Within vdW-DF-C09, WPtNi2 (100) [I-4m2] (7.3 Å film) (remark: doubtful: it includes the strain energy of another functional's geometry) is found to have a surface energy of 3.34 J/m².
Within HSE06 hybrid DFT, vanadium-site Zr in VFe4AlSi2 [R-3m] (1 in 4) is found to have a theoretical widest gap near the Fermi level of 1.237 eV and a theoretical gap between filled and empty levels of 0.000 eV.
WTiSi2C4 [P3m1] was studied in GGA-PBEsol (remark: doubtful: the cell is unstable against strain in DFT), where its elastic constant C11 equals 374.0 GPa, its elastic constant C12 equals 130.7 GPa, its elastic constant C13 equals 125.5 GPa, its elastic constant C33 equals 407.5 GPa and its elastic constant C44 equals -17.29 GPa.
Within WC, scheelite LuPO4 (001) (8.2 Å film) is found to have an electron affinity of 2.15 eV.
A free-standing 2D crystal of SnGeS3 [P21/c] (2 layers) was studied in rev-vdW-DF2, where its ionization potential equals 5.69 eV.
CaMnAsH (100) [P4/nmm] (7.6 Å film) was studied in mBEEF (remark: doubtful: it includes the strain energy of another functional's geometry), where its surface energy equals 0.93 J/m².
Within TM, Sc15TaPt4Pd8Zn4 [R3m] is found to have a density of states within about 0.4 eV of the Fermi level of 0.750 states/eV per atom.
Within BLYP+SOC, UPtSn (10-10) [P-62m] (6.3 Å film) is found to have a work function of 3.13 eV.
A sheet of Ga4Se3S [Cm] (2 layers) was studied in DFT-LDA (remark: doubtful), where its ionization potential equals 5.85 eV.
The (010) surface of RbI3 [Pnma] (13.1 Å film) was studied in HSE06 hybrid DFT, where its theoretical band gap equals 2.83 eV.
AgAuAl2O4 (11-20) [P-6m2] (7.2 Å film) was studied in HSE06 hybrid DFT, where its theoretical band gap equals 1.59 eV.
Within r2SCAN+SOC, Zr substituting for Ag in L12 Pt3Ag [Pm-3m] (1 in 8) is found to have a density of states within about 0.4 eV of the Fermi level of 0.835 states/eV per atom.